Calculated properties

| compound | case | theory | remark | result |
|---|---|---|---|---|
| amorphous SiO2 surface with 4.1 fluorine atoms per square nanometer | etch step (*O)SiF3 + HF(g) + NH3(g) → *OH + NH3(g) + SiF4(g) (HF breaking the last Si-O back bond, with NH3 as the proton's relay; once the site has reacted with 1 HF), at the Si that starts bonded to F at 1.56, F at 1.57, F at 1.57 and O at 1.61 Å, whose 1.61 Å bond breaks, 1.45 nm² cell | HSE06-D3(BJ)//r2SCAN+rVV10 | not checked against measurements; a lower adsorbed state, with the proton already passed, may exist; one patch of a glass that a learned potential made; one site of one small amorphous model; the surface is metastable, as it has a lower form | co-adsorption energy of both molecules before reaction (negative if bound) -1.20 eV |
| Si(111), with one H on each top Si atom | etch step (*Si)SiBr3 + HF(g) + H2O(g) → *SiH + H2O(g) + SiBr3F(g) (HF breaking the last Si-Si back bond, with H2O as the proton's relay), 1.15 nm² cell | rev-vdW-DF2//r2SCAN+rVV10 | not checked against measurements | co-adsorption energy of both molecules before reaction (negative if bound) -0.72 eV; reaction energy (from the separated reactants to the separated products) -0.78 eV; reaction energy (from the separated reactants to the adsorbed products, before desorption) -1.21 eV; desorption energy of both gaseous products 0.42 eV |